DFT results

| compound | space group | case | functional | remark | result |
|---|---|---|---|---|---|
| Ca2O3Sc | - | (001) slab, ~10 Å thick ({110} of the parent cubic lattice) | DFT-HSE06 | - | work function 3.4 eV |
| Sc2ZnSnN4 | Pm | Cd substituting for Zn, 1 in 4 | DFT-HSE06 | - | computed widest gap near the Fermi level 1.935 eV; computed gap between filled and empty levels 1.935 eV |
| GaO3V | P6_3/mmc, no. 194 | - | DFT-r2SCAN | - | largest spin moment on one atom 1.713 μB |
| Al2OTi6 | - | (0001) slab, film thickness ~9 Å, plane indexed on the ordered lattice, Sn replacing the outermost Ti atoms | DFT-HSE06 | - | density of states within about 0.2 eV of the Fermi level 0.331 states/eV per atom |
| Hf2S8SnZr | Pm, no. 6 | ultrathin sheet, layer count 1 | HSE03 | - | computed smallest direct gap 2.086 eV |
| AuBi2CuTe6 | Cm, no. 8 | - | DFT (LDA) | doubtful: the gap is so narrow that the bands may be crossed or inverted | computed band gap 0.1 eV |
| Al2Au6Ni7Pd | C2, no. 5 | - | DFT-PBEsol | - | energy of mixing from Pd4Au3Al and Ni4Au3Al in the I4/mmm structure 8.737 meV/atom |
| CoFeNi2 (10-10) surface | P-3m1, no. 164 | 8.5 Å thick | DFT-HSE06 | - | work function 4.3 eV |
| As2Ba3Ir3NiRu2Sb4 | C2, no. 5 | - | DFT-HSE06 | doubtful: it includes the strain energy of another functional's geometry | energy of mixing from Ba3NiRu2Ir3As6 and Ba3NiRu2Ir3Sb6 in the F222 structure 10.18 meV/atom |
| AlFe2Si (110) surface | P4/mmm, no. 123 | 3.9 Å thick | DFT-HSE06 | - | magnetic moment 1.3 μB per atom |
| AgTi2 | I4/mmm, no. 139 | Cd_Ti center, dopant: Cd, 25% | rMS-RPBEl | - | density of states within about 0.4 eV of the Fermi level 0.977 states/eV per atom |
| AuIn4Sb | R-3m | (11-20) surface, 4.6 Å film | DFT-r2SCAN | - | mean distance to the nearest neighbour 2.882 Å; distance between the film's outermost nuclei 3.235 Å; shortest distance between two atoms 2.741 Å |
| CuNi2 (001) surface | C2/c, no. 15 | 6.1 Å thick | MACE-MPA-0 (machine-learned potential) | - | surface energy 1.7 J/m² |
| AuCsSeTe2 | C2/c, no. 15 | V_Te^{×} center, supercell size: 40 atoms | DFT-r2SCAN | - | mean outward shift of the defect site's first shell of neighbours -0.606 Å; largest shift of a host atom 1.602 Å |
| LaSn6V6 | P6/mmm, no. 191 | Ge_Sn center (site 1 of 3), on 1 of 18 sublattice sites | PBEsol+DMFT | - | largest lasting moment of a d shell in the paramagnet 0.361 μB; largest instantaneous moment of a d shell 1.982 μB |
| Mg5La2Sc | I4/mmm | - | MACE-MPA-0 (machine-learned potential) | - | bulk modulus 36 GPa |
| Au12CuIn3 | Amm2, no. 38 | V_In^{×} center (site 2 of 2), vs. pure elements, 32 atoms/cell | DFT-HSE06 | doubtful: it includes the strain energy of another functional's geometry | formation energy 1.2 eV |
| CoRh2Se4 | Fd-3m | - | BEEF-vdW | - | density of states within about 0.4 eV of the Fermi level 0.644 states/eV per atom |
| TlHfSe2Cl | P21/m | (001) surface, 8.5 Å film | DFT-r2SCAN | - | ionization energy 6.0 eV |
| B2BiFO4 | P3_2, no. 145 | In_B center (next to 1 F and 3 O), on 1 of 6 sublattice sites | DFT-PBEsol | - | substitution energy 3.8 eV |
| YNi4Al | Cmmm | neutral Y vacancy, 36-atom cell | DFT-r2SCAN | - | mean outward shift of the defect site's first shell of neighbours -0.036 Å; largest shift of a host atom 0.235 Å |
| Mn2NiPt6 (001) surface | Fmmm, no. 69 | 11.6 Å thick | SOGGA | not the ground state | density of states within about 0.2 eV of the Fermi level 1.085 states/eV per atom; spin polarisation near the Fermi level 34.03 %; largest spin moment on one atom 3.777 μB |
| AuPtTi6 | Pm-3, no. 200 | Zn_Au center, on 1 of 4 sublattice sites | DFT-PBEsol | - | substitution energy 1.1 eV |
| I2S2Ti | P-1, no. 2 | ultrathin sheet, layer count 1 | vdW-DF-C09 | - | computed smallest direct gap 0.829 eV |